DFT results

r2SCAN with HSE06's shift run on amorphous Si47N26C16H11 at 2.764 g/cm³ (remark: a learned potential made the glass; this method failed a lab check: refractive index) finished: RI at 633 nm = 2.585